{"formula": "Mg/Ti co-substituted wurtzite AlN with cation-site fractions of 16.7% Mg and 16.7% Ti", "case": "biaxially strained (+3%) (0001) film, single Al₃₂Mg₈Ti₈N₄₈ SQS, coherent polarization reversal through the layered hexagonal phase", "xc": "DFT (LDA)", "remark": "the same calculation in r2SCAN+rVV10 missed its lab check; real films switch at far lower fields", "forward intrinsic coercive field (maximum-slope estimate from the switching path) [MV/cm]": 5.9, "homogeneous-switching coercive field from the path's steepest slope, backward [MV/cm]": 5.6}
{"formula": "non-crystalline In–Ga–Zn oxide with [In]:[Ga]:[Zn] = 1:3:6", "case": "Zn atom (bonded to 4 O; 3.84 Å from the defect) at interstitial H (charge -1; as H on metal; nearest metals Zn at 1.7 Å, Ga at 1.7 Å, Zn at 2.5 Å, Zn at 2.9 Å and Zn at 3.1 Å)", "xc": "HSE06 on r2SCAN geometries", "remark": "such values missed their lab check; a learned potential made the glass; usually not the lowest form at this charge; the sign means little, as η is near 1", "⁶⁷Zn C_Q [MHz]": 18.9}